Task: estimate the r2SCAN+DMFT at 600 K with a fixed double counting result for Mn17Fe12 (I-43m, cubic) (double counting: fixed, bands: r2scan, kelvin: 600).
Answer: sensitivity of the electrical resistivity to a factor-of-ten decrease in the assumed scattering rate 2 %, DMFT-calculated S²/ρ in the PM phase at 600 K 0.2 μW/(cm K²) and κ_e(600 K) from paramagnetic DMFT 11.2 W/m-K

Q: What does PBEsol+DMFT at 600 K with a fixed double counting give for Mn2Co4AlSn (R-3m, rhombohedral) (double counting: fixed, bands: pbesol, kelvin: 600)?
A: The sensitivity of the electrical resistivity to a factor-of-ten decrease in the assumed scattering rate is 14 %, the DMFT-calculated S²/ρ in the PM phase at 600 K is 0.3 μW/(cm K²) and the κ_e(600 K) from paramagnetic DMFT is 8.6 W/m-K.

Q: What does r2SCAN+DMFT at 600 K with a fixed double counting give for ScCoGe (P-62m, hexagonal) (double counting: fixed, bands: r2scan, kelvin: 600)?
A: The sensitivity of the electrical resistivity to a factor-of-ten decrease in the assumed scattering rate is 74 %.

Q: What does r2SCAN+DMFT at 600 K with a fixed double counting give for Mn3Ge (Cmcm, orthorhombic) (double counting: fixed, bands: r2scan, kelvin: 600)?
A: The sensitivity of the electrical resistivity to a factor-of-ten decrease in the assumed scattering rate is 1 %, the DMFT-calculated S²/ρ in the PM phase at 600 K is 0.0 μW/(cm K²) and the κ_e(600 K) from paramagnetic DMFT is 7.6 W/m-K.